Computed values

formula	space group	system	lab value	theory	remark	result
Mg2IrCu3	R-3m	-	-	DFT (r2SCAN)	-	volume 14 Å³ per atom
trigonal V2Ru3Be	No. 164	(11-21) surface	-	DFT (r2SCAN)	-	work function 4.0 eV
monoclinic Tl2MnCl4	No. 11	(10-2) surface	-	r2SCAN+rVV10	perhaps lowered by a distortion	surface energy 0.2 J/m²
orthorhombic Nb3SiN	No. 63	-	-	r2SCANh	-	formation energy -1.0 eV per atom
hexagonal InAlO3	No. 194	(10-10) surface	-	HSE06, as a correction to r2SCAN+rVV10	-	ionisation energy by HSE06 6.95 eV; electron affinity by HSE06 2.84 eV
Sm3Cu3Sb4	I-43d	interstitial Cl	-	the study of a defect (r2SCAN, against HSE06's band edges)	-	defect's formation energy in mid-gap, under the growth that favours it 2.86 eV; interstitial's formation energy in mid-gap, from its element 0.22 eV
tetragonal NaFe47Ge16	No. 139	-	-	DFT (r2SCAN)	-	shear modulus 71 GPa; Young's modulus 185 GPa
Bi2Se	P-3m1	-	-	r2SCAN+rVV10	-	shear modulus 19 GPa; Young's modulus 50 GPa
triclinic Rh7WSe36Cl24	No. 1	-	-	r2SCAN+rVV10	-	bulk modulus 17 GPa
BaNi3As2	C2/m	(001) surface	-	the study of adsorption in HSE06 (starting from r2SCAN's structures)	-	adsorption energy of H by HSE06 -0.27 eV
B2 MnNi	No. 221	O interstitial defect (O(i))	-	DFT (r2SCAN)	-	volume that one added O atom takes up 10.3 Å³; change of the cell's net moment with one O atom added -0.64 μB
orthorhombic La4NiIr3	No. 25	-	-	DFT (r2SCAN)	-	formation energy -0.7 eV per atom
scheelite-type BaWO4	I41/a	(114) surface	-	r2SCAN+rVV10	-	surface energy 0.7 J/m²
1T-ZrSe2	P-3m1	-	-	the RPA on parting layers (on PBEsol's orbitals, with r2SCAN+D4's spacing and relaxation)	-	exfoliation energy by the RPA 18.0 meV/Å²
orthorhombic La4ZnTe3	No. 65	-	-	r2SCAN+rVV10	-	elongation of the equilibrium shape 1; flatness of the equilibrium shape 1.05; share of the equilibrium shape on its main form of face 67 %; mean surface energy of the equilibrium shape 0.667 J/m²; formation energy of a 5 nm particle -1.229 eV per atom; sphericity of the equilibrium shape 0.81
NaNbO2	P63/mmc	-	-	hybrid DFT (HSE06)	-	calculated band gap 2.3 eV
Ca5Pt3	I4/mcm	(112) surface	-	r2SCAN+rVV10	perhaps lowered by a distortion	surface energy 0.9 J/m²
CoAl31Bi16P16	C2	-	-	hybrid DFT (HSE06)	-	calculated band gap 0.3 eV
rhombohedral Ru4Ir3	No. 166	-	-	DFT (r2SCAN)	-	shear modulus 213 GPa; Young's modulus 532 GPa
orthorhombic AgSbSe	No. 62	Br interstitial defect (Br(i))	-	the study of a defect (r2SCAN+rVV10, against HSE06's band edges)	-	defect's formation energy in mid-gap, under the growth that favours it 1.48 eV; interstitial's formation energy in mid-gap, from its element 0.40 eV
AgInGeS4	I-4	-	-	r2SCAN+rVV10	-	magnetic moment 0.0 μB per atom
orthorhombic YSc2Mg2	No. 63	-	-	DFT-PBEsol	-	density 3.10 g/cm³; energy above competing phases 27 meV/atom; states at Fermi level 1.43 per eV per atom
tetragonal FePd2	No. 139	-	-	DFT (r2SCAN)	-	magnetic moment 1.3 μB per atom
orthorhombic Sr2Al2SiO7	No. 35	-	Sr2Al2SiO7 (tetragonal, P-421m): optical gap = 5.72 eV (powder, host absorption edge, undoped, diffuse reflectance)	hybrid DFT (HSE06)	-	calculated band gap 5.8 eV
cubic Si3As4	No. 215	-	-	hybrid DFT (HSE06)	-	calculated band gap 0.9 eV
monoclinic CsAsSe3	No. 4	(021) surface	-	r2SCAN+rVV10	-	surface energy 0.3 J/m²
ScIn2Se4	R-3m	scheme: MBD-FI, parts: layers	-	the tool for HSE06 with many-body dispersion	-	exfoliation energy in HSE06 without a dispersion term 1.0 meV/Å²
Li2Ti3O7	P21/m	(100) surface	-	DFT (r2SCAN)	-	surface energy 0.8 J/m²
orthorhombic ordered FeGa0.25Al0.75	No. 47	-	-	DFT (r2SCAN)	-	density 6.08 g/cm³; energy above competing phases -6 meV/atom; cohesive energy 4.26 eV/atom; states at Fermi level 0.22 per eV per atom
BaNb2O6	Pmma	(100) surface	-	r2SCAN+rVV10	from the mean of two faces 1.3 eV apart; about 0.9 eV more on a face of like energy; the crystal distorts in a learned potential	semilocal electron affinity 3.65 eV; semilocal ionisation energy 6.01 eV
tetragonal Sc5Ga2Sb	No. 140	-	-	r2SCAN+rVV10	-	volume 21 Å³ per atom
monoclinic AgInSeS	No. 9	-	-	r2SCAN+rVV10, harmonic	-	lowest optical phonon at Γ (negative if imaginary) by r2SCAN 22 cm⁻¹; highest phonon at Γ without the LO shift by r2SCAN 319 cm⁻¹; lowest phonon among the waves that double the cell (negative if imaginary) by r2SCAN 24 cm⁻¹; most imaginary phonon (negative, or 0 if there is none) by r2SCAN 0 cm⁻¹; top of the phonon spectrum by r2SCAN 336 cm⁻¹; mean phonon frequency by r2SCAN 148 cm⁻¹